Computed values

Formula; Space group; System; Functional; Result
Ag2 Ir1 O5; No. 15; Ir-193 Moessbauer spectrometry; r2SCAN; "Ir quadrupole splitting 2.52 mm/s; V_zz at the Ir nucleus 15.7 ×10²¹ V/m²; Ir-site field-gradient asymmetry parameter 0.49"
Au1 Na1 Se2; No. 14; Au-197 Moessbauer spectrometry; r2SCAN; "Au quadrupole splitting 2.21 mm/s; V_zz at the Au nucleus 20.6 ×10²¹ V/m²; Au-site field-gradient asymmetry parameter 0.22"
Au4 Cs1 P2 Rb1; No. 119; Au-197 Moessbauer spectrometry; r2SCAN+rVV10; "Au quadrupole splitting -6.53 mm/s; V_zz at the Au nucleus -59.3 ×10²¹ V/m²; Au-site field-gradient asymmetry parameter 0.48"
Sr2IrIn8; P4/mmm; 193Ir Mössbauer spectrum; r2SCAN; "Ir quadrupole splitting -0.09 mm/s; V_zz at the Ir nucleus -0.59 ×10²¹ V/m²; Ir-site field-gradient asymmetry parameter 0.00"
Al4 Au1 Ir1 Y2; No. 38; Ir-193 Moessbauer spectrometry; r2SCAN; "Ir quadrupole splitting 1.54 mm/s; V_zz at the Ir nucleus 9.98 ×10²¹ V/m²; Ir-site field-gradient asymmetry parameter 0.02"
MnAu2Zn6; C2/m; 197Au Mössbauer spectrum; r2SCAN; "Au quadrupole splitting -0.80 mm/s; V_zz at the Au nucleus -7.08 ×10²¹ V/m²; Au-site field-gradient asymmetry parameter 0.63"
Zr4AuGa3; Pmm2; 197Au Mössbauer spectrum; r2SCAN; "Au quadrupole splitting -1.51 mm/s; V_zz at the Au nucleus -14.1 ×10²¹ V/m²; Au-site field-gradient asymmetry parameter 0.23"
Au1 Ba1 Pd2; No. 166; Au-197 Moessbauer spectrometry; r2SCAN; "Au quadrupole splitting 3.59 mm/s; V_zz at the Au nucleus 33.8 ×10²¹ V/m²; Au-site field-gradient asymmetry parameter 0.00"
Ga5 Ir1 Sc3; No. 38; Ir-193 Moessbauer spectrometry; r2SCAN; "Ir quadrupole splitting 0.54 mm/s; V_zz at the Ir nucleus 3.48 ×10²¹ V/m²; Ir-site field-gradient asymmetry parameter 0.05"
Au2 In1 Y1; No. 194; Au-197 Moessbauer spectrometry; r2SCAN; "Au quadrupole splitting -0.60 mm/s; V_zz at the Au nucleus -5.70 ×10²¹ V/m²; Au-site field-gradient asymmetry parameter 0.00"
Y3Ir2Pd; P4/mmm; 193Ir Mössbauer spectrum; r2SCAN; "Ir quadrupole splitting 0.52 mm/s; V_zz at the Ir nucleus 3.36 ×10²¹ V/m²; Ir-site field-gradient asymmetry parameter 0.00"
Ag1 Ba2 Ir1 N1; No. 123; Ir-193 Moessbauer spectrometry; r2SCAN+rVV10; "Ir quadrupole splitting -8.95 mm/s; V_zz at the Ir nucleus -58.0 ×10²¹ V/m²; Ir-site field-gradient asymmetry parameter 0.00"
Ir1 Pt1 Rh1; No. 107; Ir-193 Moessbauer spectrometry; r2SCAN; "Ir quadrupole splitting 0.11 mm/s; V_zz at the Ir nucleus 0.69 ×10²¹ V/m²; Ir-site field-gradient asymmetry parameter 0.00"
SrRhIrAs2; I-4m2; 193Ir Mössbauer spectrum; r2SCAN; "Ir quadrupole splitting 0.41 mm/s; V_zz at the Ir nucleus 2.67 ×10²¹ V/m²; Ir-site field-gradient asymmetry parameter 0.00"
WFeIr2; Pmmm; 193Ir Mössbauer spectrum; r2SCAN; "Ir quadrupole splitting 1.06 mm/s; V_zz at the Ir nucleus 6.78 ×10²¹ V/m²; Ir-site field-gradient asymmetry parameter 0.29"
Mg8IrAu2; C2/m; 193Ir Mössbauer spectrum; r2SCAN; "Ir quadrupole splitting -1.16 mm/s; V_zz at the Ir nucleus -7.41 ×10²¹ V/m²; Ir-site field-gradient asymmetry parameter 0.33"
B1 Ir2 Zn1; No. 63; Ir-193 Moessbauer spectrometry; r2SCAN; "Ir quadrupole splitting -1.95 mm/s; V_zz at the Ir nucleus -11.5 ×10²¹ V/m²; Ir-site field-gradient asymmetry parameter 0.79"
TaNb14Ir; Cmmm; 193Ir Mössbauer spectrum; r2SCAN; "Ir quadrupole splitting 0.48 mm/s; V_zz at the Ir nucleus 2.90 ×10²¹ V/m²; Ir-site field-gradient asymmetry parameter 0.62"
La4IrSn; P21/m; 119Sn Mössbauer spectrum; r2SCAN; "Sn quadrupole splitting 0.68 mm/s; V_zz at the Sn nucleus -7.54 ×10²¹ V/m²; Sn-site field-gradient asymmetry parameter 0.72"
Au1 Rh2 Ta2; No. 127; Au-197 Moessbauer spectrometry; r2SCAN; "Au quadrupole splitting 1.44 mm/s; V_zz at the Au nucleus 13.6 ×10²¹ V/m²; Au-site field-gradient asymmetry parameter 0.00"
Ir1 Ni5 Sc6; No. 65; Ir-193 Moessbauer spectrometry; r2SCAN; "Ir quadrupole splitting -0.08 mm/s; V_zz at the Ir nucleus -0.52 ×10²¹ V/m²; Ir-site field-gradient asymmetry parameter 0.44"
Au2 La3 Mg3 Pd1; No. 189; Au-197 Moessbauer spectrometry; r2SCAN; "Au quadrupole splitting 3.23 mm/s; V_zz at the Au nucleus 30.4 ×10²¹ V/m²; Au-site field-gradient asymmetry parameter 0.00"
CaIr4B4; P42/n; 193Ir Mössbauer spectrum; r2SCAN; "Ir quadrupole splitting 2.14 mm/s; V_zz at the Ir nucleus 12.9 ×10²¹ V/m²; Ir-site field-gradient asymmetry parameter 0.70"
Au1 C1 Ir1 Sr2; No. 123; Au-197 Moessbauer spectrometry; r2SCAN; Au quadrupole splitting -0.07 mm/s
Y3IrAl3GeSi; P-6; 193Ir Mössbauer spectrum; r2SCAN; "Ir quadrupole splitting 0.20 mm/s; V_zz at the Ir nucleus 1.32 ×10²¹ V/m²; Ir-site field-gradient asymmetry parameter 0.00"
YRhIr; Imma; 193Ir Mössbauer spectrum; r2SCAN; "Ir quadrupole splitting -2.91 mm/s; V_zz at the Ir nucleus -18.8 ×10²¹ V/m²; Ir-site field-gradient asymmetry parameter 0.17"
As1 Au1 La1; No. 194; Au-197 Moessbauer spectrometry; r2SCAN; "Au quadrupole splitting -0.55 mm/s; V_zz at the Au nucleus -5.21 ×10²¹ V/m²; Au-site field-gradient asymmetry parameter 0.00"
Al1 Au1 Mg1; No. 62; Au-197 Moessbauer spectrometry; r2SCAN; "Au quadrupole splitting 2.38 mm/s; V_zz at the Au nucleus 21.1 ×10²¹ V/m²; Au-site field-gradient asymmetry parameter 0.63"
LaIr4In; F-43m; 193Ir Mössbauer spectrum; r2SCAN; "Ir quadrupole splitting -3.04 mm/s; V_zz at the Ir nucleus -19.7 ×10²¹ V/m²; Ir-site field-gradient asymmetry parameter 0.00"
Au3 Ca1; No. 194; Au-197 Moessbauer spectrometry; r2SCAN; "Au quadrupole splitting 1.26 mm/s; V_zz at the Au nucleus 11.5 ×10²¹ V/m²; Au-site field-gradient asymmetry parameter 0.49"
Ir2 Ti3 Zn1; No. 164; Ir-193 Moessbauer spectrometry; r2SCAN; "Ir quadrupole splitting 1.24 mm/s; V_zz at the Ir nucleus 8.02 ×10²¹ V/m²; Ir-site field-gradient asymmetry parameter 0.00"
Au1 Ba1 Ge2 Pd1; No. 129; Au-197 Moessbauer spectrometry; r2SCAN; "Au quadrupole splitting 0.30 mm/s; V_zz at the Au nucleus 2.80 ×10²¹ V/m²; Au-site field-gradient asymmetry parameter 0.00"